Calculated properties

Cd₂SSe (Pmn2₁, No. 31) by PET-OMAD-S (machine-learned potential) => cell volume per atom 26 Å^3/atom
Y3InN4 (Pm-3m) by SevenNet-0 (machine-learned potential) => cell volume per atom 14 Å^3/atom